DFT results

[PBEsol] La segregated at the Σ3 (111)[1-10] symmetric tilt grain boundary in fcc Cu, A = 0.66 nm² per solute (remark: only its sign in r2SCAN was checked against measurements): Δ(2γ_int) per solute atom in the Rice-Wang model, solute at its most stable site on either fracture surface (negative = embrittling) = -3.21 eV